First-principles data

With mBJ, we obtain for Al2BN3 [P3m1] an electron effective mass of 0.39 m0.
Calculations on In2Ga2As3Sb [Cm] with PET-OMAD-S (machine-learned potential) yield an average volume per atom of 26.8 Å³ per atom.
Calculations on TaN [P63/mmc] with r2SCAN+SOC yield an electronic density of states near the Fermi level (within about 0.2 eV) of 0.143 states/eV per atom.
With PBE, we obtain for WTeO6 [R-3] (+3% (0001) biaxial strain) an average volume per atom of 13.4 Å³ per atom.
With GFN1-xTB (tight binding), we obtain for In2Al3P2As3 [R3m] (-0.5% biaxial strain in the (11-20) plane) an average volume per atom of 23.2 Å³ per atom.
Calculations on HfGeSi2O8 [Pmmm] (at a pressure of 5 GPa) with HSE06@PBE yield a calculated minimum direct band gap of 3.726 eV.
With PBEsol, we obtain for CsNaPb2Br6 [P4/mmm] (at 3 GPa) a unit-cell parameter a of 5.618 Å, a lattice parameter c of 11.35 Å, a ρ of 4.866 g/cc, an avg. NN distance rNN of 3.032 Å, a min. Cs–1NN distance of 3.973 Å and a maximum distance from Cs to its first-shell neighbors of 4.266 Å.
With PBEsol, we obtain for Mg3CdO4 [C2/m] (using the Mg3ZnO4 cell parameters) an avg. NN distance rNN of 2.054 Å and a mean Cd-site bond distance (CN = 6) of 2.230 Å.